Calculated properties

Calculations on ZrGa2 [Cmmm] (compare: structure) with LDA against the same structure yield an energy in LDA above the lower structure in its try's report of 15 meV per atom.